Calculations on a LaPd2Sb2(102) slab (P4/nmm) with DFT-r2SCAN yield a surface energy per unit area of 0.86 J/m^2.

Calculations on the (110) surface of FeCrTeO6 (P42nm) with r²SCAN+U yield a surface energy per unit area of 1.21 J/m^2.

With DFT-r2SCAN, we obtain for the (10-13) surface of Ba2Sr(CO3)3 (P63mc) (remark: perhaps lowered by a distortion) a surface energy per unit area of 0.57 J/m^2.

Calculations on a NaTlBi2(211) slab (P4/mmm) with DFT-r2SCAN (remark: perhaps lowered by a distortion) yield a surface energy per unit area of 0.28 J/m^2.